compound; symmetry; case; functional; remark; result
Ta2IrTe6; C2/m, no. 12; -; r2SCAN+rVV10; -; "electric field gradient V_zz at Ir -11.6 ×10²¹ V/m²; asymmetry parameter of the electric field gradient at Ir 0.50; absolute value of the nuclear quadrupole coupling constant of iridium 230 MHz; highest zero-field quadrupole resonance frequency of the Ir nuclei 120 MHz"
Co2VGa; Fm-3m; neutral Ga vacancy, Ga-rich; r²SCAN; ends as Co on Ga's site beside a vacancy of Co; E_f 2.70 eV
NpOF3; C2/m, no. 12; -; r2SCAN+rVV10 shifted to the HSE06 gap; -; direct optical absorption onset E_onset at 10 μm⁻¹ 6.02 eV
rhombohedral Bi2Se3; R-3m, no. 166; holes; HSE06 with spin–orbit coupling; -; S (600 K, doping 1e+18 cm⁻³) -3 μV/K
rocksalt PbSe; Fm-3m, no. 225; H interstitial; HSE06; further charges may be stable; "(+1/−1) transition level above the valence band 0.67 eV; (+1/−1) transition level below the conduction band 0.05 eV"
SrMg2N2; P-3m1, no. 164; O on the N site, at the defect's most favorable μ limit; r2SCAN with HSE06 band edges; -; formation energy (charge +1, Fermi level at VBM) -0.92 eV
Sr5Ge2N6; C2/c, no. 15; -; r2SCAN with spin–orbit coupling; -; "thermopower S (undoped, best-conducting direction, 900 K) -1026 μV/K; Seebeck coeff. (intrinsic, 2nd most conductive direction, 900 K) -805 μV/K; Seebeck coefficient S of the undoped material at 900 K along the principal axis of lowest conductivity -829 μV/K"
Y3Ru2Hg; P4/mmm, no. 123; -; r²SCAN; -; "absolute value of the nuclear quadrupole coupling constant of mercury 60.9 MHz; highest zero-field quadrupole resonance frequency of the Hg nuclei 30.5 MHz"